DFT results

ordered Mg$_{0.75}$Zn$_{0.25}$O [Pm$\bar{3}$m], under +2.25% shear between [001] and [110] | DFT (PBEsol) | ⟨d$_{NN}$⟩: 2.114 Å | shortest Mg nearest-neighbour distance: 2.114 Å | d$_{max}$ from Mg to its first coordination shell: 2.114 Å
ilmenite-type magnesium metagermanate [R$\bar{3}$], cell parameters taken from MgCoO$_3$ | DFT (PBE) | ⟨d$_{NN}$⟩: 1.895 Å | Ge-site bond length averaged over the 6 nearest neighbours: 1.913 Å
MoFe$_2$B$_4$ [Immm], +2.25% biaxial strain parallel to (100), zero out-of-plane strain | DFT (PBE) | ⟨d$_{NN}$⟩: 1.972 Å | shortest Fe nearest-neighbour distance: 2.117 Å | d$_{max}$ from Fe to its first coordination shell: 2.211 Å
β-indium sesquiselenide, +3% biaxial strain parallel to (0001), zero out-of-plane strain | PBE+D3(BJ) | ⟨d$_{NN}$⟩: 2.754 Å | shortest Se nearest-neighbour distance: 2.694 Å | d$_{max}$ from Se to its first coordination shell: 2.993 Å
indium(II) sulfide [P$\bar{6}$m2], +3% biaxial strain parallel to (0001), zero out-of-plane strain | PBE+D3(BJ) | ⟨d$_{NN}$⟩: 2.560 Å | shortest In nearest-neighbour distance: 2.560 Å | d$_{max}$ from In to its first coordination shell: 2.805 Å
AgVS$_3$ [R3c], cell parameters taken from AgNbS$_3$ | DFT (PBEsol) | ⟨d$_{NN}$⟩: 2.268 Å | V-site bond length averaged over the 6 nearest neighbours: 2.464 Å
ZrSnS$_3$Se [P3m1], +1.5% biaxial strain parallel to (0001), zero out-of-plane strain | r2SCAN+D3(BJ) | ⟨d$_{NN}$⟩: 2.603 Å | shortest Sn nearest-neighbour distance: 2.595 Å | d$_{max}$ from Sn to its first coordination shell: 2.596 Å
ZrCoH3 [Cmcm], no spin | DFT (PBEsol) | ⟨d$_{NN}$⟩: 1.727 Å
RePdAs [P$\bar{6}$2m], cell parameters taken from NiPdAs | DFT (PBE) | ⟨d$_{NN}$⟩: 2.473 Å | Re-site bond length averaged over the 13 nearest neighbours: 2.782 Å
ordered W$_{0.125}$Mo$_{0.875}$ [P2/m], under +1.2% shear between [001] and [010] | DFT (PBEsol) | ⟨d$_{NN}$⟩: 2.697 Å | shortest Mo nearest-neighbour distance: 2.694 Å | d$_{max}$ from Mo to its first coordination shell: 2.729 Å
GeBiGaTe$_4$, two-dimensional crystal | DFT (PBEsol) | ⟨d$_{NN}$⟩: 2.867 Å | vertical height h between the lowest and highest atoms: 10.66 Å | cell parameter a: 4.122 Å | Ga-site bond length averaged over the 6 nearest neighbours: 2.858 Å
SnCrTe$_3$, two-dimensional crystal, cell parameters taken from GeCrTe$_3$ | DFT (PBEsol) | ⟨d$_{NN}$⟩: 2.724 Å | vertical height h between the lowest and highest atoms: 3.541 Å | Sn-site bond length averaged over the 4 nearest neighbours: 2.764 Å
ordered Mg$_{0.75}$Cd$_{0.25}$F$_2$ [Cmmm], under uniaxial strain of +4.5% in the [100] direction, other dimensions fixed | DFT (PBEsol) | ⟨d$_{NN}$⟩: 2.046 Å | shortest Mg nearest-neighbour distance: 2.032 Å | d$_{max}$ from Mg to its first coordination shell: 2.069 Å
ordered CoGe$_{0.5}$Si$_{0.5}$ [P2$_1$], +3% biaxial strain parallel to (001), zero out-of-plane strain | DFT (PBEsol) | ⟨d$_{NN}$⟩: 2.339 Å | shortest Si nearest-neighbour distance: 2.307 Å | d$_{max}$ from Si to its first coordination shell: 2.856 Å
Sn$_5$S$_2$Se$_2$Te [Imm2], +1.5% biaxial strain parallel to (010), zero out-of-plane strain | DFT (PBEsol) | ⟨d$_{NN}$⟩: 2.884 Å | shortest Sn nearest-neighbour distance: 2.810 Å | d$_{max}$ from Sn to its first coordination shell: 3.227 Å
Cu2CdSnO4 [P-3m1], +1% biaxial strain in the (10-10) plane, other dimensions held | DFT (PBEsol) | ⟨d$_{NN}$⟩: 1.910 Å | shortest Cd nearest-neighbour distance: 2.282 Å | d$_{max}$ from Cd to its first coordination shell: 2.290 Å
PbSiO3 [Pm-3m], +4.5% shear strain between [001] and [110] | DFT (PBEsol) | ⟨d$_{NN}$⟩: 2.001 Å | shortest O nearest-neighbour distance: 1.856 Å | d$_{max}$ from O to its first coordination shell: 1.856 Å
tin(II) oxide, two-dimensional crystal, under an in-plane biaxial strain of +2.4% | r2SCAN meta-GGA | ⟨d$_{NN}$⟩: 2.244 Å | vertical height h between the lowest and highest atoms: 2.284 Å | shortest O nearest-neighbour distance: 2.244 Å | d$_{max}$ from O to its first coordination shell: 2.244 Å
NbWSO3, sheet | DFT (PBEsol) | ⟨d$_{NN}$⟩: 2.097 Å | vertical height h between the lowest and highest atoms: 3.337 Å | cell parameter a: 5.904 Å | unit cell dimension b: 10.29 Å | O-site bond length averaged over the 3 nearest neighbours: 2.052 Å
ordered PtS$_{0.5}$Te$_{0.5}$, two-dimensional crystal, uniaxial ε = +1% along the shortest lattice translation | DFT (PBEsol) | ⟨d$_{NN}$⟩: 2.451 Å | vertical height h between the lowest and highest atoms: 3.858 Å | shortest Te nearest-neighbour distance: 2.578 Å | d$_{max}$ from Te to its first coordination shell: 2.579 Å | in-plane lateral strain: -0.614 %
Cu$_2$HgSiSe$_4$ [I$\bar{4}$], -2.4% biaxial strain parallel to (001), zero out-of-plane strain | DFT (PBE) | ⟨d$_{NN}$⟩: 2.381 Å | shortest Si nearest-neighbour distance: 2.318 Å | d$_{max}$ from Si to its first coordination shell: 2.318 Å
ZrPdSi$_2$ [Pmc2$_1$], cell parameters taken from TiPdSi$_2$ | DFT (PBEsol) | ⟨d$_{NN}$⟩: 2.426 Å | Zr-site bond length averaged over the 7 nearest neighbours: 2.606 Å
Zn2SeTe [P3m1], +3% shear strain between [1-100] and [0001] | DFT (PBEsol) | ⟨d$_{NN}$⟩: 2.490 Å | shortest Zn nearest-neighbour distance: 2.443 Å | d$_{max}$ from Zn to its first coordination shell: 2.631 Å
TiMoTe$_4$ [P$\bar{6}$m2], cell parameters taken from WMoTe$_4$ | rev-vdW-DF2 | ⟨d$_{NN}$⟩: 2.744 Å | Ti-site bond length averaged over the 6 nearest neighbours: 2.757 Å